Q: What does HSE06 on r2SCAN geometries give for an O atom (bonded to 4 In; 2.77 Å from the defect) at an O vacancy (charge 0; the missing O was bonded to 3 In; nearest metals In at 1.7 Å, In at 2.0 Å, In at 2.1 Å, In at 3.7 Å and In at 3.7 Å) in amorphous In-Ga oxide (In:Ga = 3:1) (remark: such values missed their lab check; a learned potential made the glass; the structure isn't a minimum in HSE06; it may ionize in a larger cell)?
A: The nuclear quadrupole coupling constant C_Q of ¹⁷O is -2.94 MHz.

Task: estimate the DFT (r2SCAN) result for an O atom (bonded to 2 Ga and 1 Zn; 3.89 Å from the defect) at interstitial H (charge -1; as a hydroxyl; nearest metals Zn at 2.6 Å, Zn at 2.6 Å, Zn at 2.6 Å, Zn at 2.7 Å and Zn at 2.7 Å) in a-Ga-Zn-O (cation ratio Ga:Zn = 2:1) (remark: such values missed their lab check; a learned potential made the glass; metals trap two of the electrons, and in HSE06 such forms are almost never as stable as charge +1; includes a lasting rearrangement of the glass).
Answer: nuclear quadrupole coupling constant C_Q of ¹⁷O -4.89 MHz and asymmetry parameter η of the electric field gradient tensor 0.73

Task: estimate the HSE06 on r2SCAN geometries result for an O atom (bonded to 1 In, 1 Ga and 2 Zn; 2.99 Å from the defect) at an O vacancy (charge +2; the missing O was bonded to 2 In and 2 Zn; nearest metals Zn at 1.6 Å, Zn at 1.9 Å, In at 2.5 Å, In at 2.6 Å and Ga at 3.0 Å) in amorphous InGaZnO<sub>4</sub> quenched at 270 K/ps (remark: such values missed their lab check; a learned potential made the glass; includes a lasting rearrangement of the glass).
Answer: nuclear quadrupole coupling constant C_Q of ¹⁷O -3.27 MHz

Q: What does DFT (r2SCAN) give for an O atom (bonded to 1 In and 2 Ga; 2.67 Å from the defect) at an O vacancy holding two H (charge +2; as one H on metal and a hydroxyl; the missing O was bonded to 1 In and 2 Ga; nearest metals Ga at 1.8 Å, Ga at 1.9 Å, In at 2.4 Å, Ga at 3.4 Å and In at 3.8 Å) in a-In-Ga-O (cation ratio In:Ga = 1:1) (remark: such values missed their lab check; a learned potential made the glass)?
A: The nuclear quadrupole coupling constant C_Q of ¹⁷O is 5.96 MHz and the asymmetry parameter η of the electric field gradient tensor is 0.28.

Q: What does HSE06 on r2SCAN geometries give for an O atom (bonded to 1 In, 1 Ga and 1 Zn at 1.85 to 2.13 Å) in amorphous In-Ga-Zn oxide (In:Ga:Zn = 1:1:2) (defect-free, quenched sample 3) (remark: such values missed their lab check; a learned potential made the glass)?
A: The nuclear quadrupole coupling constant C_Q of ¹⁷O is 4.54 MHz.

Q: What does LAK on r2SCAN geometries give for an O atom (bonded to 1 In, 1 Ga and 2 Zn; 2.52 Å from the defect) at an O vacancy holding one H (charge -1; as H on metal; the missing O was bonded to 1 In and 2 Ga; nearest metals Ga at 1.5 Å, Ga at 1.7 Å, In at 2.7 Å, Zn at 3.1 Å and In at 3.5 Å) in non-crystalline In–Ga–Zn oxide with [In]:[Ga]:[Zn] = 1:3:2 (remark: such values missed their lab check; a learned potential made the glass; metals trap two of the electrons, and in HSE06 such forms are almost never as stable as charge +1; the sign means little, as η is near 1)?
A: The nuclear quadrupole coupling constant C_Q of ¹⁷O is 2.37 MHz.

Q: What does HSE06 on r2SCAN geometries give for an O atom (bonded to 3 In and 2 Zn at 2.09 to 2.44 Å) in amorphous In-Ga-Zn oxide (In:Ga:Zn = 2:1:3) (defect-free, quenched sample 1) (remark: such values missed their lab check; a learned potential made the glass; the sign means little, as η is near 1)?
A: The nuclear quadrupole coupling constant C_Q of ¹⁷O is -0.89 MHz.

Q: What does LAK on r2SCAN geometries give for an O atom (bonded to 3 In at 2.07 to 2.17 Å) in amorphous In2O3 (defect-free, quenched sample 4) (remark: such values missed their lab check; a learned potential made the glass)?
A: The nuclear quadrupole coupling constant C_Q of ¹⁷O is 3.96 MHz.

Task: estimate the DFT (r2SCAN) result for an O atom (bonded to 2 In and 1 Ga at 1.80 to 2.19 Å) in non-crystalline In–Ga–Zn oxide with [In]:[Ga]:[Zn] = 3:1:2 (pristine, quenched model 3) (remark: such values missed their lab check; a learned potential made the glass; the sign means little, as η is near 1).
Answer: nuclear quadrupole coupling constant C_Q of ¹⁷O 5.23 MHz and asymmetry parameter η of the electric field gradient tensor 0.91

Task: estimate the LAK on r2SCAN geometries result for an O atom (bonded to 3 Ga; 2.46 Å from the defect) at an O vacancy holding one H (charge -1; as H on metal; the missing O was bonded to 3 Ga; nearest metals Ga at 1.3 Å, Ga at 1.6 Å, Ga at 2.6 Å, Ga at 3.5 Å and Ga at 3.5 Å) in amorphous Ga2O3 (remark: such values missed their lab check; a learned potential made the glass; metals trap two of the electrons, and in HSE06 such forms are almost never as stable as charge +1).
Answer: nuclear quadrupole coupling constant C_Q of ¹⁷O 4.00 MHz

Task: estimate the LAK on r2SCAN geometries result for an O atom (of a hydroxyl; neighbours Zn at 1.90 Å (which has 4 O), In at 2.34 Å (4 O); H at 0.971 Å; 0.97 Å from the defect) at interstitial H (charge -1; as a hydroxyl; nearest metals Zn at 2.3 Å, Zn at 2.4 Å, In at 2.7 Å, In at 2.7 Å and In at 3.1 Å) in non-crystalline In–Ga–Zn oxide with [In]:[Ga]:[Zn] = 5:1:6 (remark: such values missed their lab check; a learned potential made the glass; metals trap two of the electrons, and in HSE06 such forms are almost never as stable as charge +1; includes a lasting rearrangement of the glass; the sign means little, as η is near 1).
Answer: nuclear quadrupole coupling constant C_Q of ¹⁷O -6.60 MHz and asymmetry parameter η of the electric field gradient tensor 0.89

Q: What does HSE06 on r2SCAN geometries give for an O atom (neighbours Ga at 1.84 Å (which has 4 O), Ga at 1.89 Å (4 O), In at 2.17 Å (5 O); 2.66 Å from the defect) at an O vacancy (charge 0; the missing O was bonded to 3 Ga; nearest metals Ga at 1.6 Å, Ga at 1.6 Å, Ga at 2.4 Å, Ga at 3.2 Å and Zn at 3.4 Å) in non-crystalline In–Ga–Zn oxide with [In]:[Ga]:[Zn] = 1:2:1 (remark: such values missed their lab check; a learned potential made the glass)?
A: The nuclear quadrupole coupling constant C_Q of ¹⁷O is 6.46 MHz and the asymmetry parameter η of the electric field gradient tensor is 0.36.

Q: What does LAK on r2SCAN geometries give for an O atom (bonded to 2 In and 1 Zn at 1.94 to 2.13 Å) in amorphous In-Ga-Zn oxide (In:Ga:Zn = 1:1:4) (defect-free, quenched sample 4) (remark: such values missed their lab check; a learned potential made the glass)?
A: The nuclear quadrupole coupling constant C_Q of ¹⁷O is 4.25 MHz.

Q: What does LAK on r2SCAN geometries give for an O atom (bonded to 2 In and 2 Zn at 1.94 to 2.28 Å) in non-crystalline In–Ga–Zn oxide with [In]:[Ga]:[Zn] = 4:2:3 (pristine, quenched model 1) (remark: such values missed their lab check; a learned potential made the glass)?
A: The nuclear quadrupole coupling constant C_Q of ¹⁷O is 1.63 MHz.

Q: What does LAK on r2SCAN geometries give for an O atom (bonded to 2 Ga and 1 Zn; 2.34 Å from the defect) at an O vacancy (charge +2; the missing O was bonded to 2 In and 2 Zn; nearest metals Zn at 1.8 Å, Zn at 2.1 Å, In at 2.3 Å, In at 2.7 Å and Ga at 3.3 Å) in non-crystalline In–Ga–Zn oxide with [In]:[Ga]:[Zn] = 2:1:1 (remark: such values missed their lab check; a learned potential made the glass; includes a lasting rearrangement of the glass)?
A: The nuclear quadrupole coupling constant C_Q of ¹⁷O is 5.06 MHz.

Task: estimate the DFT (r2SCAN) result for an O atom (bonded to 1 In and 2 Ga; 2.63 Å from the defect) at interstitial H (charge -1; as a hydroxyl; nearest metals Ga at 2.4 Å, Ga at 2.5 Å, Ga at 2.9 Å, In at 3.1 Å and Ga at 3.3 Å) in non-crystalline In–Ga–Zn oxide with [In]:[Ga]:[Zn] = 1:4:1 (remark: such values missed their lab check; a learned potential made the glass; metals trap two of the electrons, and in HSE06 such forms are almost never as stable as charge +1).
Answer: nuclear quadrupole coupling constant C_Q of ¹⁷O 5.41 MHz and asymmetry parameter η of the electric field gradient tensor 0.27

Q: What does HSE06 on r2SCAN geometries give for an O atom (bonded to 3 Ga; 2.91 Å from the defect) at an O vacancy holding one H (charge +1; as H on metal; the missing O was bonded to 1 In and 2 Ga; nearest metals Ga at 1.8 Å, In at 2.2 Å, Ga at 2.3 Å, Ga at 3.4 Å and Ga at 3.7 Å) in a-In-Ga-O (cation ratio In:Ga = 1:5) (remark: such values missed their lab check; a learned potential made the glass)?
A: The nuclear quadrupole coupling constant C_Q of ¹⁷O is 6.75 MHz.

Q: What does HSE06 on r2SCAN geometries give for an O atom (bonded to 2 Ga and 2 Zn; 3.89 Å from the defect) at interstitial H (charge -1; as a hydroxyl; nearest metals Zn at 2.4 Å, Ga at 2.4 Å, Zn at 2.4 Å, Zn at 2.7 Å and Zn at 2.7 Å) in a-Ga-Zn-O (cation ratio Ga:Zn = 1:2) (remark: such values missed their lab check; a learned potential made the glass; metals trap two of the electrons, and in HSE06 such forms are almost never as stable as charge +1)?
A: The nuclear quadrupole coupling constant C_Q of ¹⁷O is 0.94 MHz.

Task: estimate the HSE06 on r2SCAN geometries result for an O atom (bonded to 1 In and 2 Zn; 3.29 Å from the defect) at interstitial H (charge -1; as H on metal; nearest metals Zn at 1.6 Å, In at 2.1 Å, Ga at 2.7 Å, In at 2.8 Å and In at 3.3 Å) in amorphous In-Ga-Zn oxide (In:Ga:Zn = 2:2:1) (remark: such values missed their lab check; a learned potential made the glass; usually not the lowest form at this charge; includes a lasting rearrangement of the glass).
Answer: nuclear quadrupole coupling constant C_Q of ¹⁷O 4.27 MHz

Task: estimate the LAK on r2SCAN geometries result for an O atom (bonded to 1 In, 1 Ga and 1 Zn; 2.45 Å from the defect) at interstitial H (charge -1; as H on metal; nearest metals In at 2.0 Å, In at 2.1 Å, In at 2.3 Å, Zn at 2.8 Å and Ga at 3.4 Å) in amorphous In-Ga-Zn oxide (In:Ga:Zn = 5:1:3) (remark: such values missed their lab check; a learned potential made the glass; usually not the lowest form at this charge).
Answer: nuclear quadrupole coupling constant C_Q of ¹⁷O 5.08 MHz

Q: What does DFT (r2SCAN) give for an O atom (bonded to 3 In and 1 Zn; 3.96 Å from the defect) at an O vacancy (charge +2; the missing O was bonded to 3 In and 2 Zn; nearest metals In at 2.0 Å, In at 2.4 Å, Zn at 2.5 Å, Zn at 2.7 Å and In at 2.7 Å) in a-In-Zn-O (cation ratio In:Zn = 1:1) (remark: such values missed their lab check; a learned potential made the glass)?
A: The nuclear quadrupole coupling constant C_Q of ¹⁷O is 3.52 MHz and the asymmetry parameter η of the electric field gradient tensor is 0.66.

Task: estimate the LAK on r2SCAN geometries result for an O atom (bonded to 1 In and 3 Zn at 2.00 to 2.20 Å) in amorphous In-Zn oxide (In:Zn = 1:3) (defect-free, quenched sample 2) (remark: such values missed their lab check; a learned potential made the glass).
Answer: nuclear quadrupole coupling constant C_Q of ¹⁷O 4.23 MHz

Task: estimate the LAK on r2SCAN geometries result for an O atom (bonded to 3 In at 2.05 to 2.21 Å) in non-crystalline In–Ga–Zn oxide with [In]:[Ga]:[Zn] = 10:1:1 (pristine, quenched model 1) (remark: such values missed their lab check; a learned potential made the glass).
Answer: nuclear quadrupole coupling constant C_Q of ¹⁷O 5.12 MHz

Task: estimate the HSE06 on r2SCAN geometries result for an O atom (bonded to 2 In and 2 Ga; 3.79 Å from the defect) at interstitial H (charge -1; as a hydroxyl; nearest metals In at 2.6 Å, In at 2.7 Å, Ga at 2.9 Å, Ga at 3.0 Å and Ga at 3.2 Å) in a-In-Ga-O (cation ratio In:Ga = 1:2) (remark: such values missed their lab check; a learned potential made the glass; metals trap two of the electrons, and in HSE06 such forms are almost never as stable as charge +1; includes a lasting rearrangement of the glass).
Answer: nuclear quadrupole coupling constant C_Q of ¹⁷O 2.00 MHz